Simulation summary

NaAgGa2Te4 [I-4]; DFT-PBEsol (remark: doubtful: the cell and its end members may not have kept one structure); enthalpy of mixing ΔH$_{mix}$ from the I$\bar{4}$2d end members AgGaTe$_{2}$ and NaGaTe$_{2}$ 28.51 meV/atom
Cd4HgS3Se2 [Cm], Cu substituting for Cd (next to 4 Se), 1 in 12; r2SCAN0; calculated largest spacing between adjacent energy levels near the Fermi level 1.097 eV; calculated HOMO-LUMO gap 0.000 eV
triclinic Bi$_{4}$Ta$_{2}$O$_{11}$ (bismuth tantalum oxide) [P$\bar{1}$], germanium replacing bismuth (site 3 of 4), 1/8 substitution; ωB97X; calculated HOMO-LUMO gap 6.853 eV; total spin magnetic moment of the cell 1 Bohr magnetons; maximum local spin moment 0.371 Bohr magnetons
tetragonal Sc$_{3}$SnO (scandium tin oxide) [P4/mbm], (101) slab, 12.7 Å thick film; BEEF-vdW; average DOS within approximately ±0.2 eV of the Fermi level 0.990 states/eV per atom